Within HSE, Zn₂SSe in P3m1 (under +1% of biaxial strain in the (0001) plane) is found to have a theoretical widest gap near the Fermi level of 2.605 eV and a theoretical gap between filled and empty levels of 2.605 eV.